DFT results

With DFT-r2SCAN, we obtain for a (112̄0)-oriented film of CuO₂Sc (about 10 Å thick, with Al for the outermost Sc) an electron affinity χ of 2.75 eV.
Calculations on a sheet of In2SeS (P63mc) (1 layer) with PBEsol+D3(BJ) (remark: doubtful) yield an electron affinity χ of 4.62 eV.
Calculations on a sheet of WTe2 (P-6m2) (3 layers) with GAM yield an electron affinity χ of 3.40 eV.
Calculations on CaLa₂O₆Zr(010) (P2₁/c, No. 14) (6.0 Å film) with DFT-HSE06 yield an electron affinity χ of 1.61 eV.
With DFT-r2SCAN, we obtain for Pb₇Se₆Te(001) (C2/m, No. 12) (9.6 Å film) an electron affinity χ of 3.40 eV.
Calculations on a 2D sheet of AsS₆Sb₃ with DFT-HSE06 (remark: doubtful: it relaxed to a cell whose proportions differ from the given one's by over 8%) yield an electron affinity χ of 4.26 eV.
Calculations on chalcopyrite Ga₀.₅Al₀.₅As(110) (18.0 Å film) with DFT-r2SCAN yield an electron affinity χ of 4.13 eV.
With HSE12s+SOC, we obtain for F₆HgLiRb(112̄0) (P312, No. 149) (8.1 Å film) an electron affinity χ of 8.48 eV.
Calculations on cesium hexafluorotitanate(110) (Fm3̄m, No. 225) (12.7 Å film) with DFT-HSE06 yield an electron affinity χ of 2.52 eV.
With DFT-HSE06, we obtain for the (010) surface of Ag4SiSe4 (Cm) (17.6 Å film) an electron affinity χ of 5.24 eV.
Calculations on a sheet of orthorhombic PdS2 (Pbca) (2 layers) with DFT-r2SCAN yield an electron affinity χ of 4.47 eV.
Calculations on Li₂NiO₃(010) (C2/m, No. 12) (8.4 Å film) with DFT-r2SCAN (remark: doubtful) yield an electron affinity χ of 5.74 eV.